Calculated properties

Within PBE, ordered Ta0.5Nb0.5N (space group C2, #5) is found to have a V/N of 10.9 Å³ per atom.